Computed values

When BiSbOS2 [P4/nmm] (+1.5% biaxial strain in the (001) plane) is calculated with rVV10 (remark: without LO-TO splitting), the top optical phonon is 448 cm-1.
When Br2ICl [C2/m] (-1.5% biaxial strain in the (001) plane) is calculated with rVV10 (remark: doubtful: it relaxed to a cell whose proportions differ from the given one's by over 8%), the energy relative to the unstrained cell is 0.842 meV/atom and the mean in-plane stress, positive in tension is -0.279 GPa.